Calculated properties

hydroxylated (-111) face of monoclinic-phase ZrO2 bearing 4.5 bridging OH groups per square nanometer, Zr atom (in C9H17N2O3Zr; bonded to 2 N and 3 C, and to 2 O of the surface) of the adsorbed product of the step O-Zr(C5H5)(NMe2)2* + O3 → O-Zr(NMe2)2(C5H5O3)* (earlier: ZrCp(NMe2)3 binds at O-H and loses NMe2 as HNMe2), at a coverage of 0.75/nm² / PBEsol ΔSCF on r²SCAN+rVV10 geometries (remark: its lab check passed, but had no case like this; the product may have lower forms; less sure for a transition metal in a compound) / ΔBE(Zr 3d5/2) vs. the substrate peak: -0.73 eV